Calculated properties

Task: estimate the r2SCAN result for Ge in the symmetric tilt Σ3(111)/[1-10] GB of fcc Cu (solute coverage of one atom per 0.66 nm²) (remark: not checked against measurements).
Answer: segregation energy to the free surface, referenced to a substitutional solute in bulk Cu, most favourable site on either fracture surface (negative favours segregation) -0.85 eV